Computed values

Compound  Symmetry  Case  Method  Remark  Result
Mn3(BO3)2  Pnnm  at 300 K  r2SCAN+U  -  lattice thermal conductivity 4.2 W/(m K); κ$_{lat}$ without phonon-isotope scattering 4.4 W/(m K); lattice thermal conductivity including grain-boundary scattering (100 nm grains) 3.2 W/(m K); phonon thermal diffusivity D$_{ph}$ 1.6 mm²/s; C$_V$ per unit volume 2.69 MJ/(m³ K); heat-capacity-weighted anharmonic phonon linewidth as a percentage of frequency 2.8
F4 Mn1 Zn1  P2$_1$/c  at 300 kelvin  r2SCAN+U  -  lattice thermal conductivity along the a axis 5.3 W/(m K); lattice thermal conductivity along [010] 5.0 W/(m K); c-axis phonon thermal conductivity k$_{ph}$ 5.5 W/(m K)
Ba1 Eu2 O5 Pt1  P-4b2  at 300 kelvin  r²SCAN  -  lattice thermal conductivity along the a axis 1.9 W/(m K); lattice thermal conductivity along [010] 1.9 W/(m K); c-axis phonon thermal conductivity k$_{ph}$ 2.6 W/(m K)
Ga1 N4 P1 Zn2  I-4  at 300 kelvin  r²SCAN  -  lattice thermal conductivity 44 W/(m K); κ$_{lat}$ without phonon-isotope scattering 47 W/(m K); lattice thermal conductivity including grain-boundary scattering (100 nm grains) 13 W/(m K); phonon thermal diffusivity D$_{ph}$ 17 mm²/s; C$_V$ per unit volume 2.61 MJ/(m³ K); heat-capacity-weighted anharmonic phonon linewidth as a percentage of frequency 0.75
OsSb2  Pnnm  at 600 K  r²SCAN  -  lattice thermal conductivity along the a axis 12 W/(m K); lattice thermal conductivity along [010] 13 W/(m K); c-axis phonon thermal conductivity k$_{ph}$ 11 W/(m K)
CaAl12O19  P63mc  at 600 K  r²SCAN  -  lattice thermal conductivity 2.7 W/(m K); κ$_{lat}$ without phonon-isotope scattering 2.8 W/(m K); lattice thermal conductivity including grain-boundary scattering (100 nm grains) 2.7 W/(m K); phonon thermal diffusivity D$_{ph}$ 0.68 mm²/s; C$_V$ per unit volume 3.99 MJ/(m³ K); heat-capacity-weighted anharmonic phonon linewidth as a percentage of frequency 5.5
Cu1 Sc1 Te2  R3m  at 300 kelvin  r2SCAN+rVV10  -  lattice thermal conductivity along the a axis 5.4 W/(m K); lattice thermal conductivity along [010] 5.4 W/(m K); c-axis phonon thermal conductivity k$_{ph}$ 3.6 W/(m K)
Ruddlesden–Popper Ba$_3$Sn$_2$O$_7$  -  at 600 kelvin  r²SCAN  -  lattice thermal conductivity along the a axis 3.1 W/(m K); lattice thermal conductivity along [010] 3.1 W/(m K); c-axis phonon thermal conductivity k$_{ph}$ 1.8 W/(m K)
Al1 Ga1 S3  Cmc2$_1$  at 300 kelvin  r2SCAN+rVV10  -  lattice thermal conductivity along the a axis 12 W/(m K); lattice thermal conductivity along [010] 1.7 W/(m K); c-axis phonon thermal conductivity k$_{ph}$ 12 W/(m K)
In7S10  R32  at 600 K  r2SCAN+rVV10  -  lattice thermal conductivity 0.63 W/(m K); κ$_{lat}$ without phonon-isotope scattering 0.63 W/(m K); lattice thermal conductivity including grain-boundary scattering (100 nm grains) 0.51 W/(m K); phonon thermal diffusivity D$_{ph}$ 0.41 mm²/s; C$_V$ per unit volume 1.54 MJ/(m³ K); heat-capacity-weighted anharmonic phonon linewidth as a percentage of frequency 6.6
Sr5Si2P6  Pbam  at 300 K  r2SCAN+rVV10  -  lattice thermal conductivity 3.3 W/(m K); κ$_{lat}$ without phonon-isotope scattering 3.3 W/(m K); lattice thermal conductivity including grain-boundary scattering (100 nm grains) 2.4 W/(m K); phonon thermal diffusivity D$_{ph}$ 2.2 mm²/s; C$_V$ per unit volume 1.53 MJ/(m³ K); heat-capacity-weighted anharmonic phonon linewidth as a percentage of frequency 1.5
Bi2 I1 O4 Sm1  P4/mmm  at 300 kelvin  r²SCAN  -  lattice thermal conductivity 5.6 W/(m K); κ$_{lat}$ without phonon-isotope scattering 5.7 W/(m K); lattice thermal conductivity including grain-boundary scattering (100 nm grains) 4.3 W/(m K); phonon thermal diffusivity D$_{ph}$ 3.0 mm²/s; C$_V$ per unit volume 1.90 MJ/(m³ K); heat-capacity-weighted anharmonic phonon linewidth as a percentage of frequency 3.1
Co1 O6 Te1 Zn1  P-31c  at 300 kelvin  r2SCAN+U  -  lattice thermal conductivity 6.2 W/(m K); κ$_{lat}$ without phonon-isotope scattering 6.3 W/(m K); lattice thermal conductivity including grain-boundary scattering (100 nm grains) 4.3 W/(m K); phonon thermal diffusivity D$_{ph}$ 2.2 mm²/s; C$_V$ per unit volume 2.86 MJ/(m³ K); heat-capacity-weighted anharmonic phonon linewidth as a percentage of frequency 1.9
Ca3Se2S  Immm  at 600 K  r2SCAN+rVV10  -  lattice thermal conductivity along the a axis 5.3 W/(m K); lattice thermal conductivity along [010] 6.1 W/(m K); c-axis phonon thermal conductivity k$_{ph}$ 4.7 W/(m K)
Nb3 Se4  P6$_3$/m  at 600 kelvin  r²SCAN  metallic, and in good metals electrons carry most of the heat; by r2SCAN, their part is 1.9 W/(m K) at 300 K; the lattice part leaves out scattering by electrons, so may be too high  lattice thermal conductivity 2.4 W/(m K); κ$_{lat}$ without phonon-isotope scattering 2.4 W/(m K); lattice thermal conductivity including grain-boundary scattering (100 nm grains) 1.9 W/(m K); phonon thermal diffusivity D$_{ph}$ 1.3 mm²/s; C$_V$ per unit volume 1.85 MJ/(m³ K); heat-capacity-weighted anharmonic phonon linewidth as a percentage of frequency 2.0
Ge1 Mo1 O6 Sc1  P4$_2$nm  at 300 kelvin  r2SCAN+U  -  lattice thermal conductivity 11 W/(m K); κ$_{lat}$ without phonon-isotope scattering 11 W/(m K); lattice thermal conductivity including grain-boundary scattering (100 nm grains) 7.4 W/(m K); phonon thermal diffusivity D$_{ph}$ 3.9 mm²/s; C$_V$ per unit volume 2.81 MJ/(m³ K); heat-capacity-weighted anharmonic phonon linewidth as a percentage of frequency 2.0
CsBa2SnS4Cl  I4/mcm  at 300 K  r2SCAN+rVV10  -  lattice thermal conductivity 1.2 W/(m K); κ$_{lat}$ without phonon-isotope scattering 1.2 W/(m K); lattice thermal conductivity including grain-boundary scattering (100 nm grains) 0.90 W/(m K); phonon thermal diffusivity D$_{ph}$ 0.88 mm²/s; C$_V$ per unit volume 1.31 MJ/(m³ K); heat-capacity-weighted anharmonic phonon linewidth as a percentage of frequency 3.2
YCuF5  C2/c  at 300 K  r²SCAN  -  lattice thermal conductivity along the a axis 3.6 W/(m K); lattice thermal conductivity along [010] 1.7 W/(m K); c-axis phonon thermal conductivity k$_{ph}$ 3.0 W/(m K)
Cr2SiO4  Fddd  at 600 K  r2SCAN+U  -  lattice thermal conductivity 6.4 W/(m K); κ$_{lat}$ without phonon-isotope scattering 6.4 W/(m K); lattice thermal conductivity including grain-boundary scattering (100 nm grains) 5.0 W/(m K); phonon thermal diffusivity D$_{ph}$ 1.9 mm²/s; C$_V$ per unit volume 3.37 MJ/(m³ K); heat-capacity-weighted anharmonic phonon linewidth as a percentage of frequency 3.2
Al1 Cu1 Ge1 Se4  I-4  at 600 kelvin  r²SCAN  -  lattice thermal conductivity 3.2 W/(m K); κ$_{lat}$ without phonon-isotope scattering 3.3 W/(m K); lattice thermal conductivity including grain-boundary scattering (100 nm grains) 2.0 W/(m K); phonon thermal diffusivity D$_{ph}$ 1.9 mm²/s; C$_V$ per unit volume 1.74 MJ/(m³ K); heat-capacity-weighted anharmonic phonon linewidth as a percentage of frequency 3.7
spinel MgCr$_2$S$_4$  -  at 600 kelvin  r²SCAN  -  lattice thermal conductivity 9.5 W/(m K); κ$_{lat}$ without phonon-isotope scattering 9.6 W/(m K); lattice thermal conductivity including grain-boundary scattering (100 nm grains) 5.6 W/(m K); phonon thermal diffusivity D$_{ph}$ 4.5 mm²/s; C$_V$ per unit volume 2.12 MJ/(m³ K); heat-capacity-weighted anharmonic phonon linewidth as a percentage of frequency 1.1
2H-LiNbS2  P63/mmc  at 600 K  r²SCAN  -  lattice thermal conductivity 6.2 W/(m K); κ$_{lat}$ without phonon-isotope scattering 6.2 W/(m K); lattice thermal conductivity including grain-boundary scattering (100 nm grains) 5.1 W/(m K); phonon thermal diffusivity D$_{ph}$ 2.5 mm²/s; C$_V$ per unit volume 2.51 MJ/(m³ K); heat-capacity-weighted anharmonic phonon linewidth as a percentage of frequency 4.4
Al2CrS4  I-4  at 600 K  r²SCAN  -  lattice thermal conductivity 3.1 W/(m K); κ$_{lat}$ without phonon-isotope scattering 3.1 W/(m K); lattice thermal conductivity including grain-boundary scattering (100 nm grains) 2.2 W/(m K); phonon thermal diffusivity D$_{ph}$ 1.7 mm²/s; C$_V$ per unit volume 1.82 MJ/(m³ K); heat-capacity-weighted anharmonic phonon linewidth as a percentage of frequency 2.9
LiAlTe2  I-42d  at 300 K  r2SCAN+rVV10  -  lattice thermal conductivity 6.3 W/(m K); κ$_{lat}$ without phonon-isotope scattering 6.6 W/(m K); lattice thermal conductivity including grain-boundary scattering (100 nm grains) 3.3 W/(m K); phonon thermal diffusivity D$_{ph}$ 4.9 mm²/s; C$_V$ per unit volume 1.27 MJ/(m³ K); heat-capacity-weighted anharmonic phonon linewidth as a percentage of frequency 1.0
Se4 Sn1 Y2  C2/m  at 300 kelvin  r2SCAN+rVV10  -  lattice thermal conductivity 1.1 W/(m K); κ$_{lat}$ without phonon-isotope scattering 1.1 W/(m K); lattice thermal conductivity including grain-boundary scattering (100 nm grains) 0.91 W/(m K); phonon thermal diffusivity D$_{ph}$ 0.80 mm²/s; C$_V$ per unit volume 1.37 MJ/(m³ K); heat-capacity-weighted anharmonic phonon linewidth as a percentage of frequency 4.9
Mg2 O6 Te1 Zn1  R3  at 300 kelvin  r²SCAN  -  lattice thermal conductivity along the a axis 7.2 W/(m K); lattice thermal conductivity along [010] 7.2 W/(m K); c-axis phonon thermal conductivity k$_{ph}$ 6.9 W/(m K)
LiBeSb  P63mc  at 600 K  r²SCAN  -  lattice thermal conductivity 3.8 W/(m K); κ$_{lat}$ without phonon-isotope scattering 3.8 W/(m K); lattice thermal conductivity including grain-boundary scattering (100 nm grains) 3.0 W/(m K); phonon thermal diffusivity D$_{ph}$ 1.6 mm²/s; C$_V$ per unit volume 2.35 MJ/(m³ K); heat-capacity-weighted anharmonic phonon linewidth as a percentage of frequency 6.4
wurtzite BeS  -  at 600 kelvin  r²SCAN  -  lattice thermal conductivity 48 W/(m K); κ$_{lat}$ without phonon-isotope scattering 50 W/(m K); lattice thermal conductivity including grain-boundary scattering (100 nm grains) 28 W/(m K); phonon thermal diffusivity D$_{ph}$ 19 mm²/s; C$_V$ per unit volume 2.62 MJ/(m³ K); heat-capacity-weighted anharmonic phonon linewidth as a percentage of frequency 0.94
tetragonal YOCl  P4/nmm  at 300 kelvin  r²SCAN  -  lattice thermal conductivity 5.3 W/(m K); κ$_{lat}$ without phonon-isotope scattering 5.4 W/(m K); lattice thermal conductivity including grain-boundary scattering (100 nm grains) 4.4 W/(m K); phonon thermal diffusivity D$_{ph}$ 2.5 mm²/s; C$_V$ per unit volume 2.10 MJ/(m³ K); heat-capacity-weighted anharmonic phonon linewidth as a percentage of frequency 2.5
Ba3SbBO3  P63/mmc  at 300 K  r2SCAN+rVV10  -  lattice thermal conductivity 2.1 W/(m K); κ$_{lat}$ without phonon-isotope scattering 2.1 W/(m K); lattice thermal conductivity including grain-boundary scattering (100 nm grains) 1.5 W/(m K); phonon thermal diffusivity D$_{ph}$ 1.5 mm²/s; C$_V$ per unit volume 1.36 MJ/(m³ K); heat-capacity-weighted anharmonic phonon linewidth as a percentage of frequency 3.0
As2 Ca2 Mn1  Cmc2$_1$  at 300 kelvin  r²SCAN  -  lattice thermal conductivity 3.0 W/(m K); κ$_{lat}$ without phonon-isotope scattering 3.0 W/(m K); lattice thermal conductivity including grain-boundary scattering (100 nm grains) 2.2 W/(m K); phonon thermal diffusivity D$_{ph}$ 1.9 mm²/s; C$_V$ per unit volume 1.61 MJ/(m³ K); heat-capacity-weighted anharmonic phonon linewidth as a percentage of frequency 1.3
Mg3CdO4  Pmmm  at 600 K  r²SCAN  -  lattice thermal conductivity along the a axis 5.4 W/(m K); lattice thermal conductivity along [010] 3.8 W/(m K); c-axis phonon thermal conductivity k$_{ph}$ 3.1 W/(m K)